La2CrO6(001) surface (space group C2/c, no. 15), 4.0 Å thick film / DFT-HSE06 / average nearest-neighbor distance ⟨dNN⟩: 1.880 Å / film thickness measured between the outermost atomic centers: 2.450 Å / minimum interatomic distance: 1.613 Å
Co2AgCu2Al5(010) surface (space group Cm, no. 8), 6.0 Å thick film / DFT-r2SCAN / average nearest-neighbor distance ⟨dNN⟩: 2.417 Å / film thickness measured between the outermost atomic centers: 4.348 Å / minimum interatomic distance: 2.324 Å
Y3NiSn5(10-10) surface (space group P-62m, no. 189), 19.9 Å thick film / DFT-r2SCAN / average nearest-neighbor distance ⟨dNN⟩: 2.850 Å / film thickness measured between the outermost atomic centers: 18.08 Å / minimum interatomic distance: 2.680 Å
CsTl2NbTe4 (space group I-42m), (100) surface, 20.5 Å film / DFT-HSE06 / average nearest-neighbor distance ⟨dNN⟩: 2.936 Å / film thickness measured between the outermost atomic centers: 19.79 Å / minimum interatomic distance: 2.580 Å
TaMoO4 (space group I41md), (100) surface, 3.4 Å film / DFT-r2SCAN / average nearest-neighbor distance ⟨dNN⟩: 1.928 Å / film thickness measured between the outermost atomic centers: 2.556 Å / minimum interatomic distance: 1.849 Å
PdHg(001) surface (space group P213, no. 198), 13.0 Å thick film / DFT-r2SCAN / average nearest-neighbor distance ⟨dNN⟩: 2.720 Å / film thickness measured between the outermost atomic centers: 11.27 Å / minimum interatomic distance: 2.698 Å
CuAuSn(110) surface (space group F-43m, no. 216), 6.4 Å thick film / DFT-r2SCAN / average nearest-neighbor distance ⟨dNN⟩: 2.599 Å / film thickness measured between the outermost atomic centers: 4.336 Å / minimum interatomic distance: 2.580 Å
CaScSe2(10-10) surface (space group R-3m, no. 166), 3.4 Å thick film / DFT-r2SCAN / average nearest-neighbor distance ⟨dNN⟩: 2.638 Å / film thickness measured between the outermost atomic centers: 3.549 Å / minimum interatomic distance: 2.436 Å
HfPd2In(110) surface (space group P4/mmm, no. 123), 4.7 Å thick film / DFT-r2SCAN / average nearest-neighbor distance ⟨dNN⟩: 2.682 Å / film thickness measured between the outermost atomic centers: 2.689 Å / minimum interatomic distance: 2.618 Å
CaTiO3 (space group R-3), (10-11) surface, 4.4 Å film / DFT-HSE06 / average nearest-neighbor distance ⟨dNN⟩: 1.901 Å / film thickness measured between the outermost atomic centers: 3.621 Å / minimum interatomic distance: 1.745 Å
Ca2Ni2Ga3(001) surface (space group C2/m, no. 12), 12.3 Å thick film / DFT-r2SCAN / average nearest-neighbor distance ⟨dNN⟩: 2.521 Å / film thickness measured between the outermost atomic centers: 10.95 Å / minimum interatomic distance: 2.364 Å
CrCo2(001) surface (space group Cmcm, no. 63), 3.9 Å thick film / DFT-PBEsol (remark: doubtful) / average nearest-neighbor distance ⟨dNN⟩: 2.315 Å / film thickness measured between the outermost atomic centers: 2.415 Å / minimum interatomic distance: 2.298 Å
Sc2Rh4ZnSn(10-10) surface (space group R-3m, no. 166), 3.8 Å thick film / DFT-r2SCAN / average nearest-neighbor distance ⟨dNN⟩: 2.519 Å / film thickness measured between the outermost atomic centers: 2.898 Å / minimum interatomic distance: 2.354 Å
Rh3CuZn2(010) surface (space group Cmmm, no. 65), 6.3 Å thick film / DFT-r2SCAN / average nearest-neighbor distance ⟨dNN⟩: 2.537 Å / film thickness measured between the outermost atomic centers: 4.369 Å / minimum interatomic distance: 2.494 Å
WCo3(100) surface (space group I4/mmm, no. 139), 8.9 Å thick film / DFT-PBEsol / average nearest-neighbor distance ⟨dNN⟩: 2.451 Å / film thickness measured between the outermost atomic centers: 7.047 Å / minimum interatomic distance: 2.409 Å
Rb2PdPtO4(010) surface (space group Amm2, no. 38), 9.7 Å thick film / DFT-r2SCAN / average nearest-neighbor distance ⟨dNN⟩: 2.161 Å / film thickness measured between the outermost atomic centers: 7.189 Å / minimum interatomic distance: 1.947 Å
LaPbO2Cl (space group P21/m), (010) surface, 8.2 Å film / DFT-HSE06 / average nearest-neighbor distance ⟨dNN⟩: 2.395 Å / film thickness measured between the outermost atomic centers: 6.381 Å / minimum interatomic distance: 2.216 Å
Hf2ZrCN2(001) surface (space group Immm, no. 71), 9.7 Å thick film / DFT-r2SCAN / average nearest-neighbor distance ⟨dNN⟩: 2.212 Å / film thickness measured between the outermost atomic centers: 7.917 Å / minimum interatomic distance: 2.165 Å
Y2Ni2Ga (space group Immm), (010) surface, 13.2 Å film / DFT-r2SCAN / average nearest-neighbor distance ⟨dNN⟩: 2.570 Å / film thickness measured between the outermost atomic centers: 12.42 Å / minimum interatomic distance: 2.216 Å
Sc5CO5(100) surface (space group C2/m, no. 12), 4.7 Å thick film / DFT-r2SCAN / average nearest-neighbor distance ⟨dNN⟩: 2.141 Å / film thickness measured between the outermost atomic centers: 3.223 Å / minimum interatomic distance: 2.098 Å
Zr3RuRh2(10-10) surface (space group P-3m1, no. 164), 4.0 Å thick film / DFT-r2SCAN / average nearest-neighbor distance ⟨dNN⟩: 2.575 Å / film thickness measured between the outermost atomic centers: 2.628 Å / minimum interatomic distance: 2.478 Å
Hf4S (space group P2/c), (001) surface, 5.7 Å film / DFT-r2SCAN / average nearest-neighbor distance ⟨dNN⟩: 2.548 Å / film thickness measured between the outermost atomic centers: 4.093 Å / minimum interatomic distance: 2.483 Å
Au4Ag(110) surface (space group C2/m, no. 12), 6.9 Å thick film / DFT-r2SCAN / average nearest-neighbor distance ⟨dNN⟩: 2.775 Å / film thickness measured between the outermost atomic centers: 5.892 Å / minimum interatomic distance: 2.734 Å
L12 TiPd3 (space group Pm-3m), (311) surface, 7.0 Å film / DFT-r2SCAN / average nearest-neighbor distance ⟨dNN⟩: 2.533 Å / film thickness measured between the outermost atomic centers: 5.674 Å / minimum interatomic distance: 2.432 Å
TiRh6Al5 (space group Cmmm), (010) surface, 19.0 Å film / DFT-r2SCAN / average nearest-neighbor distance ⟨dNN⟩: 2.549 Å / film thickness measured between the outermost atomic centers: 17.12 Å / minimum interatomic distance: 2.470 Å
HfTa2NbC4(11-20) surface (space group R3m, no. 160), 7.9 Å thick film / DFT-r2SCAN / average nearest-neighbor distance ⟨dNN⟩: 2.144 Å / film thickness measured between the outermost atomic centers: 6.340 Å / minimum interatomic distance: 2.071 Å
LaVO4 (space group P4/nbm), (100) surface, 5.7 Å film / DFT-HSE06 / average nearest-neighbor distance ⟨dNN⟩: 1.819 Å / film thickness measured between the outermost atomic centers: 4.719 Å / minimum interatomic distance: 1.673 Å
MnC2O6 (space group R-3, no. 148), freestanding sheet, layer count 1 / r2SCAN+rVV10 / average nearest-neighbor distance ⟨dNN⟩: 1.349 Å / separation of the outermost nuclei along the surface normal: 2.178 Å / lattice parameter along the a axis: 4.554 Å
SrSc4Zn5(101) surface (space group P4/mmm, no. 123), 10.0 Å thick film / DFT-r2SCAN / average nearest-neighbor distance ⟨dNN⟩: 2.853 Å / film thickness measured between the outermost atomic centers: 9.370 Å / minimum interatomic distance: 2.740 Å
AuCoO2 (space group R-3m), (11-20) surface, 12.9 Å film / DFT-r2SCAN / average nearest-neighbor distance ⟨dNN⟩: 1.938 Å / film thickness measured between the outermost atomic centers: 11.54 Å / minimum interatomic distance: 1.842 Å
CaSc4Ni5 (space group P4/mmm), (110) surface, 6.7 Å film / DFT-r2SCAN / average nearest-neighbor distance ⟨dNN⟩: 2.624 Å / film thickness measured between the outermost atomic centers: 5.247 Å / minimum interatomic distance: 2.448 Å
Ti4GeSi(101) surface (space group P4/mcc, no. 124), 5.8 Å thick film / DFT-r2SCAN / average nearest-neighbor distance ⟨dNN⟩: 2.568 Å / film thickness measured between the outermost atomic centers: 4.433 Å / minimum interatomic distance: 2.521 Å